DFT results

hydrogen-passivated Si₀.₅Ge₀.₅(100)-(2×1) surface with a single H on every dimer atom, reaction Si-H* + PH2(tBu) → Si-PH(tBu)* + H2 (PH2(tBu) = (tert-butyl)phosphine), surface cell area 1.22 nm², p = 10 Pa
functional: transition-state theory on HSE06-D3(BJ)//r2SCAN+rVV10
remark: r2SCAN+rVV10 missed its lab check on sticking probabilities; one random arrangement of the alloy; with estimated vibrations
k_B T² d ln k/dT for the reaction from the adsorbed state at 250 °C: 1.75 eV
log10 k_fwd (k_fwd in s⁻¹, adsorbed reactant) at 250 °C: -4.8
lg(k_rev/s⁻¹), T = 250 °C: -2.0
log10 γ (γ = reaction probability per collision) at 250 °C: -17.3

amorphous MoO3 with 4.1 OH per nm² (a model of molybdenum's native oxide), reaction [C4H9O3P]H* + MoCl5 → [C4H9O3P]MoCl4* + HCl at a full inhibitor layer of butylphosphonic acid (bound by BuPO3H2 + OH* → PC4H10O3* + H2O; 3.4 per nm²), 1.46 nm² cell, gas at 10 Pa
functional: transition-state theory on r2SCAN+rVV10
remark: not checked against measurements; from a constrained structure, not a true saddle; one patch of a glass that a learned potential made; the products lie above the transition state; with estimated vibrations
k_B T² d ln k/dT for the reaction from the adsorbed state at 400 °C: 0.80 eV
log10 k_fwd (k_fwd in s⁻¹, adsorbed reactant) at 400 °C: 7.2
log10 γ (γ = reaction probability per collision) at 400 °C: -4.5

a-HfO₂ (6.7 OH/nm²), reaction C5H9O2* + H2O → tBuCOOH + OH* at a full inhibitor layer of pivalic acid (bound by tBuCOOH + OH* → C5H9O2* + H2O; 3.3 per nm²), surface cell area 1.19 nm², p = 10 Pa
functional: transition-state theory on r2SCAN+rVV10
remark: this method missed its lab check on layers' densities and losses; a higher saddle may lie on the way; includes a rearrangement of the surface; one patch of a glass that a learned potential made
k_B T² d ln k/dT for the reaction from the adsorbed state at 250 °C: 0.99 eV
log10 of the prefactor of the reaction from the adsorbed state in s⁻¹ at 250 °C: 12.5
log10 k_fwd (k_fwd in s⁻¹, adsorbed reactant) at 250 °C: 3.0

clean TiSi₂(001) with the C54 structure, reaction C2H3O2* + H2 → AcOH + H* at a full inhibitor layer of acetic acid (bound by AcOH → C2H3O2* + H*; 3.2 per nm²), surface cell area 1.57 nm², p = 10 Pa
functional: transition-state theory on optB88-vdW//r2SCAN+rVV10
remark: r2SCAN+rVV10 missed its lab check on layers' densities and losses; other bonds change too; the saddle covers only part of the step; the slab has a lower form
k_B T² d ln k/dT for the reaction from the adsorbed state at 250 °C: 0.97 eV
log10 k_fwd (k_fwd in s⁻¹, adsorbed reactant) at 250 °C: 2.1
lg(k_rev/s⁻¹), T = 250 °C: 11.7
log10 γ (γ = reaction probability per collision) at 250 °C: -12.5

methylated amorphous SiO2 (a model of SiOCH), with 2.8 Si-CH3 and 1.4 OH per nm², reaction Mo(PhEt)2 → Mo(PhEt)* + PhEt (Mo(PhEt)2 = bis(ethylbenzene)molybdenum), 1.45 nm² cell, gas at 10 Pa
functional: transition-state theory on rev-vdW-DF2//r2SCAN+rVV10
remark: this method missed its lab check on sticking probabilities; a higher saddle may lie on the way; a lower path may exist; an approximate top, which may be no true saddle; one patch of a glass that a learned potential made; the saddle covers only part of the step; the saddle may be that of another motion; the slab may have a lower form
k_B T² d ln k/dT for the reaction from the adsorbed state at 250 °C: 2.42 eV
lg(k_rev/s⁻¹), T = 250 °C: 12.1
log10 γ (γ = reaction probability per collision) at 250 °C: -21.9

bare Ru(0001), reaction NiCp2 → C10H9Ni* + H* (by C-H scission; NiCp2 = bis(cyclopentadienyl)nickel) at a full inhibitor layer of (dimethylamino)trimethylsilane (bound by SiMe3(NMe2) → SiC5H14N* + ½ H2; 1.9 per nm²), less one molecule per cell,, 1.57 nm² cell, gas at 10 Pa
functional: transition-state theory on rev-vdW-DF2//r2SCAN+rVV10
remark: not checked against measurements; a higher saddle may lie on the way; with estimated vibrations
k_B T² d ln k/dT for the reaction from the adsorbed state at 250 °C: 1.18 eV
log10 k_fwd (k_fwd in s⁻¹, adsorbed reactant) at 250 °C: 1.7
lg(k_rev/s⁻¹), T = 250 °C: -1.5
log10 γ (γ = reaction probability per collision) at 250 °C: 0.0

bare TiN(100), reaction C4H4N* + H2 → pyrrole + H* at a full inhibitor layer of pyrrole (bound by pyrrole → C4H4N* + ½ H2; 3.9 per nm²), 1.78 nm² cell, gas at 10 Pa
functional: transition-state theory on optB88-vdW//r2SCAN+rVV10
remark: r2SCAN+rVV10 missed its lab check on layers' densities and losses; a lower path may exist; includes a rearrangement of the surface
k_B T² d ln k/dT for the reaction from the adsorbed state at 250 °C: 0.90 eV
log10 k_fwd (k_fwd in s⁻¹, adsorbed reactant) at 250 °C: 3.8

disordered RuO2 layer on Ru(0001), with 3.8 OH per nm² (a model of ruthenium's native oxide), carrying the product of WF6 → WF5* + F* (with further changes of bonds), reaction WF5* + H2 → WHF4* + HF, surface cell area 1.57 nm², p = 10 Pa
functional: transition-state theory on r2SCAN+rVV10
remark: not checked against measurements; one patch of a glass that a learned potential made; the precursor's own reaction is doubtful
k_B T² d ln k/dT for the reaction from the adsorbed state at 250 °C: 1.58 eV
log10 of the prefactor of the reaction from the adsorbed state in s⁻¹ at 250 °C: 10.8
log10 k_fwd (k_fwd in s⁻¹, adsorbed reactant) at 250 °C: -4.5
lg(k_rev/s⁻¹), T = 250 °C: 9.7
activation energy from the local Arrhenius slope for gaseous product desorption at 250 °C: 0.36 eV
base-10 logarithm of the Arrhenius A factor for release of the gaseous product from the surface, in s⁻¹, at 250 °C: 15.7

bare Cu(111), reaction [C2H4S2]H* + Ru(EtCp)2 → [C2H4S2]Ru(EtCp)* + EtCpH (Ru(EtCp)2 = bis(ethylcyclopentadienyl)ruthenium) at a full inhibitor layer of 1,2-ethanedithiol (bound by ethanedithiol → C2H5S2* + ½ H2; 6.1 per nm²), 1.48 nm² cell, gas at 10 Pa
functional: transition-state theory on rev-vdW-DF2//r2SCAN+rVV10
remark: not checked against measurements; with estimated vibrations
k_B T² d ln k/dT for the reaction from the adsorbed state at 250 °C: 1.46 eV
log10 k_fwd (k_fwd in s⁻¹, adsorbed reactant) at 250 °C: -0.2
lg(k_rev/s⁻¹), T = 250 °C: 1.9
activation energy from the local Arrhenius slope for gaseous product desorption at 250 °C: 1.45 eV
log10 k_des (k_des in s⁻¹) for the gaseous product at 250 °C: 3.7
log10 γ (γ = reaction probability per collision) at 250 °C: -13.3

hydroxylated w-ZnO(0001) with 5.6 bridging OH nm⁻², reaction [C4H9S]* + Ru(EtCp)2 → EtCp* + [C4H9S]Ru(EtCp) (Ru(EtCp)2 = bis(ethylcyclopentadienyl)ruthenium) at a full inhibitor layer of butanethiol (bound by BuSH + OH* → C4H9S* + H2O; 5.5 per nm²), surface cell area 1.44 nm², p = 10 Pa
functional: transition-state theory on HSE06-D3(BJ)//r2SCAN+rVV10
remark: not checked against measurements; from a constrained structure, not a true saddle; the polar slab has an unscreened field; with estimated vibrations
k_B T² d ln k/dT for the reaction from the adsorbed state at 250 °C: 8.73 eV
log10 k_fwd (k_fwd in s⁻¹, adsorbed reactant) at 250 °C: -70.5
log10 γ (γ = reaction probability per collision) at 250 °C: -85.1

product state of O-H* + RuCp2 → O-Ru(C₅H₅)* + CpH on amorphous TiO₂ with 4.1 OH per nm², reaction Ru(C5H5)* + H2 → RuH(C5H5)* + H* (with that H on an atom that held the fragment), surface cell area 1.46 nm², p = 10 Pa
functional: transition-state theory on rev-vdW-DF2//r2SCAN+rVV10
remark: not checked against measurements; a lower path may exist; includes a rearrangement of the surface; one patch of a glass that a learned potential made
k_B T² d ln k/dT for the reaction from the adsorbed state at 250 °C: 0.97 eV
log10 k_fwd (k_fwd in s⁻¹, adsorbed reactant) at 250 °C: 3.5
base-10 logarithm of the per-site forward rate in s⁻¹ at 250 °C, assuming no reverse reaction: -4.4

Si(100)-(2×1), with one H on each dimer atom, carrying the product of Si-H* + Ru(C6H6)(chd) → Si-Ru(C6H6)(chd·H)*, reaction Ru(C6H6)(chd·H)* + H2 → Ru(chd·H)(H2)* + C6H6 (with the co-reactant's H-H bond parted), surface cell area 1.18 nm², p = 10 Pa
functional: transition-state theory on r2SCAN+rVV10
remark: not checked against measurements; a higher saddle may lie on the way; a lower path may exist; with estimated vibrations
k_B T² d ln k/dT for the reaction from the adsorbed state at 250 °C: 0.92 eV
log10 of the prefactor of the reaction from the adsorbed state in s⁻¹ at 250 °C: 11.4
log10 k_fwd (k_fwd in s⁻¹, adsorbed reactant) at 250 °C: 2.6
log10 γ (γ = reaction probability per collision) at 250 °C: -9.9